Simulation summary

crystal & symmetry & case & theory & remark & result \\
\hline
wurtzite GaN & P6$_3$mc & iridium on the gallium site, 0 charge state, spin-1, near-Cs symmetry & DD-PBE0 on HSE06 geometries & - & net spin magnetization summed over all Ga sites 0.13 electrons; net spin magnetization summed over all Ir sites 1.22 electrons; net spin magnetization summed over all N sites 0.65 electrons \\
Al$_3$Ti & I4/mmm & Ar at a vacancy trap on the Ti sublattice, argon with 12 Al in its first coordination shell & r2SCAN+rVV10 on rescaled r2SCAN geometries & not checked against measurements; the lowest interstitial has a host atom off its site, which may take a high barrier to reach; in the undisturbed crystal it would dissolve less, bind to vacancies much more strongly and perhaps move faster & binding energy of interstitial argon to the vacancy excluding ZPE (positive for attraction) 3.45 eV; zero-point-corrected vacancy binding energy E$_{bind}$ of interstitial Ar (ZPE from r2SCAN, positive when binding is favorable) 3.44 eV \\
monoclinic HfO$_2$ & P2$_1$/c & complex of lanthanum on the hafnium site and the copper interstitial, overall spin moment 0 μB when the defect charge is 0, 1 μB when it is -1, metastable arrangement when it is 0 & r2SCAN + one-dimensional multiphonon theory with HSE06 coupling & one charge is never the lowest (negative U); from an extrapolated curve; such values missed their lab check badly, and real capture can be far faster & direct MPE electron capture cross section at 300 K (initial charge 0) 3.7e-16 cm² \\
homogeneous gas-phase protolytic reaction between MoH(O)$_2$Br and H$_2$ producing MoH$_2$(O)$_2$ and HBr & - & - & collision-limit rate theory on PBE0-D3(BJ)//ωB97X-D3(BJ) & the same calculation in ωB97M-V missed its lab check on rates; no saddle was found, and the real rate may be far lower & upper limit to log₁₀ k at 100 °C (high-pressure limit, k in cm³ molecule⁻¹ s⁻¹) -28.7; upper limit to log₁₀ k at 200 °C (high-pressure limit, k in cm³ molecule⁻¹ s⁻¹) -24.5; upper limit to log₁₀ k at 300 °C (high-pressure limit, k in cm³ molecule⁻¹ s⁻¹) -21.7; upper limit to log₁₀ k at 400 °C (high-pressure limit, k in cm³ molecule⁻¹ s⁻¹) -19.8 \\
SiH$_3$CH$_3$ on Si-terminated Mo$_3$Si(110) with 7.4 Br atoms per nm² preadsorbed & - & 1.35 nm² surface supercell & optB88-vdW//rev-vdW-DF2 & a rough estimate, and no saddle & molecular penetration barrier of the covering layer, gas-phase reference 0.69 eV \\
a Ga dangling bond (backed by two As and one O) with added OH near the interface of Al2O3 on Ga-terminated GaAs(001) & - & 0.7 Å into the GaAs from interface 1, the upper cation-terminated (001) face of GaAs against Al2O3 & HISS & one site in one model; the site was built around H, so may be tight; a lower structure may be missing; the passivant also bonds to other atoms; its depth differs with its charge; not checked against measurements & free-radical OH binding energy (positive for binding), total charge 0 unchanged 4.94 eV; energy released on binding a free OH radical, E$_F$ at the VBM of GaAs 3.54 eV; E$_{bind}$ (gas-phase OH radical reference, >0 = bound), E$_F$ at midgap of GaAs 4.35 eV; OH binding energy (positive = bound), free-radical reference, Fermi level at the bottom of the GaAs conduction band 4.58 eV \\
fluorinated rutile SnO$_2$(110) slab with a terminal F density of 4.7 nm⁻² and a bridging F density of 4.7 nm⁻² & - & etch step *SnF2 + HCl(g) → *SnF2-Cl + H (on 1 O) (HCl splitting its H-Cl bond), one Sn whose initial neighbour distances are O 2.02, O 2.02, O 2.03, O 2.03, F 2.08, F 2.08 Å, in a 1.29 nm² cell & rev-vdW-DF2//r2SCAN+rVV10 & not checked against measurements; may be too low, as electrons may enter the slab's coarsely sampled conduction band; sensitive to the slab's thickness & ΔE‡ relative to the adsorbed reactants 1.32 eV; largest energy rise from any state to a later one on the reaction profile (overall barrier) 1.32 eV \\
Si & Fd-3m & Ta on Si's site at the perfect screw dislocation, Burgers vector 1/2⟨110⟩, line along ⟨110⟩, core structure: glide set, reconstructed with a double period, one defect per 15.4 Å of line & HSE06 on r2SCAN geometries & not checked against measurements & equilibrium charge state q at the dislocation core for E$_F$ = E$_{VBM}$ + E$_g$/2 0.00 e; stable q (bulk site, E$_F$ − E$_V$ = E$_g$/2) 0.00 e; (+1/0) transition level above the bulk valence band maximum for the defect at the dislocation core 0.30 eV; (0/-1) transition level above the bulk valence band maximum for the defect at the dislocation core 0.83 eV; bulk defect level (+1/0) above E$_v$ 0.36 eV; bulk defect level (0/-1) above E$_v$ 0.81 eV \\
AlN(0001) with 3/4 ML NH$_2$ and 1/4 ML NH$_3$ on the Al top layer & - & one impact of a neutral 50 eV Ar atom, incident along the normal, on a line that passes 0.88 Å from H 0.5 Å above the top and 0.77 Å from H 0.3 Å above the top, slab at 0 K & RPBE on r2SCAN geometries & not checked against measurements; a longer run might end differently; one trajectory, not a mean & post-impact energy of the relaxed slab and all species leaving it, kinetic energy excluded, with respect to the original slab and the isolated projectile 7.21 eV \\
gas-phase ligand exchange TaH3Cp2 + AlCl3 → TaH2Cp2Cl + AlHCl2 & - & - & ωB97X-D3(BJ) & - & first reactant's reacting Ta–H bond length 1.77 Å; Mayer bond index for the Ta-H bond that reacts in the first reactant 0.92; q$_{Hirshfeld}$(Ta) in the first reactant 0.25 e; Al–Cl bond length (reacting bond, second reactant) 2.07 Å; MBO of the reacting Al–Cl bond in reactant 2 1.27; Hirshfeld atomic charge q(Al) in the second reactant 0.54 e \\
β-N$_4$Si$_3$ & P6$_3$/m & gold interstitial, defects of charge +1, no scattering by free electrons or holes, mean over crystal directions & PBEsol (partly with r2SCAN force constants) + T-matrix and Boltzmann transport & the same calculation in r2SCAN missed its lab check on dopants that give free carriers; the defect's scattering is probably a little low; this method makes the pure crystal's conductivity far too high & k$_L$ (300 K, defect conc. 1e17 cm⁻³) 162 W m-1 K-1; k$_L$ (300 K, defect conc. 1e18 cm⁻³) 159 W m-1 K-1; phonon contribution to the thermal conductivity at 300 K with 1 × 10¹⁹ defects per cm³ 142 W m-1 K-1; lattice thermal conductivity κ$_L$ (300 K, 1e20 defects/cm³) 96.4 W m-1 K-1; lattice thermal conductivity at 300 K for a defect concentration of 1 × 10²¹ cm⁻³ 33.7 W m-1 K-1 \\
additional S atom in a-Ta$_4$N$_5$ & - & in one cell, at the highest saddle of the easiest endless path, with nearby atoms N 1.96, Ta 2.40, Ta 2.46, Ta 2.47, Ta 2.76 Å away, without zero-point energy & r²SCAN & not checked against measurements; a most stable site has a host atom moved to another place, and a lower one may have been missed; for H in metallic glasses such barriers are mostly above the measured ones; a learned potential made the glass & diffusion activation energy 3.95 eV \\
amorphous In-Ga-O with In:Ga = 2:1 & - & O atom (of a hydroxyl; neighbours In at 2.03 Å (which has 4 O), In at 2.17 Å (6 O); H at 0.969 Å; 0.97 Å from the defect) at interstitial H (charge +1; as a hydroxyl; nearest metals In at 2.4 Å, In at 2.4 Å, In at 3.0 Å, Ga at 3.1 Å and Ga at 3.1 Å), broadening of 1 eV, energy axis shifted so the ZnO peak matches experiment & r2SCAN with half a core hole & not checked against measurements; a learned potential made the glass & O K-edge XANES peak height (absolute cross section, peak 1 of 3) 1.07 Mb; absolute height of the 2nd of 3 peaks in the oxygen K-edge absorption spectrum 1.10 Mb; photoabsorption cross-section σ at the 3rd of 3 O K-edge peaks 0.64 Mb \\
pre-abstraction complex for Nb(CH$_3$O)$_5$ + OH → Nb(CH$_3$O)$_4$(HCHO) + H$_2$O (gas phase) & - & 2S+1 = 2 & ωB97X-D3(BJ) & - & C-H bond length (bond that breaks during the reaction) 1.10 Å; C–H Mayer BO (bond cleaved in the reaction) 0.96; O-H internuclear distance for the bond formed in going from reactants to products 2.44 Å; O-H Mayer bond order (bond formed by the reaction) 0.00 \\
W substituting for Ru at the Σ7 (321)[-111] symmetric tilt grain boundary in CsCl-type RuAl & - & 1.0 solute atoms per nm² & r2SCAN + Landauer transport & this method missed its lab check on pure metals' clean boundaries; may not be converged & solute-induced increase in specific grain boundary resistance -0.010 fΩ m²; RA 1.10 fΩ m²; average probability of electron reflection 60.2 %; ballistic Landauer conductance per unit area 0.5446 ×10¹⁵ S/m² \\
gaseous SOF4 & - & name: thionyl tetrafluoride & binary-encounter-Bethe (BEB) theory on G0W0 levels//ωB97X-D3(BJ) & not checked against measurements & electron-impact TICS at 200 eV 7.66 Å²; electron-impact TICS at 500 eV 5.12 Å²; electron-impact TICS at 1000 eV 3.27 Å² \\